MgInGaTe4 (I-4), neutral In antisite on the Ga site (In_Ga), 35-atom cell, chemical potentials of the pure elements by HSE06 -> formation enthalpy -0.02 eV